compound; space group; functional; volume [Å³ per atom]
ordered Ta₀.₅Nb₀.₅VN₂; Pmm2; LDA; 9.5